Formula	Symmetry	Theory	Average volume per atom [A^3/atom]
tetragonal intermetallic Co2WAl3	No. 115	DFT (r2SCAN)	15.0